First-principles data

Compound, Space group, Method, Result
Cu2 Hf1 Pd5, "I4/mmm, #139", DFT (r2SCAN), states at the Fermi level 0.17 per eV per atom
Hf4 Ir2 Mn1, "R-3m, #166", DFT (r2SCAN), absorption of a small sphere in water (400 to 700 nm) 11 μm²/μm³; absorption of a small sphere in water (700 to 1350 nm) 6.4 μm²/μm³
Cu1 Pu1 S3 Tl1, "Cmcm, #63", DFT (r2SCAN), "sizes of spin moments (with spin-orbit coupling, Pu) 3.91 μB; net spin moment (with spin-orbit coupling) 3.86 μB per formula unit"
C19H16FeOS, P1, r2SCAN+rVV10, mean Bader charge (Fe) 0.83 e; mean Bader charge (H) 0.07 e; mean Bader charge (C) -0.05 e; mean Bader charge (O) -1.16 e; mean Bader charge (S) 0.24 e